Simulation summary

## tetragonal Co9PtNi2 [P4/mmm], +3% biaxial strain parallel to (001)
PBEsol results
density of electronic states g(E) within roughly 0.4 eV on either side of the Fermi level: 1.137 states/eV per atom
near-E_F spin polarization: -66.34 %
largest atomic spin magnetic moment: 1.692 Bohr magnetons
⟨σ_∥⟩ (tension positive): 7.044 GPa

## orthorhombic Ag5Bi3Sb4 [Pmm2]
PBE results
density of electronic states g(E) within roughly 0.4 eV on either side of the Fermi level: 0.404 states/eV per atom